Computed values

| compound | space group | case | theory | result |
|---|---|---|---|---|
| ThGe | Fm-3m | In substituting for Ge, 1 in 16 | MACE-MPA-0 (machine-learned potential) | substitution energy 1.86 eV |
| Ni3La4Sb8 | P-4m2 | neutral Sb vacancy defect (Vac_Sb) (site 3 of 4), 30 atoms/cell | r2SCAN meta-GGA | density of states within about 0.4 eV of the Fermi level 0.637 states/eV per atom |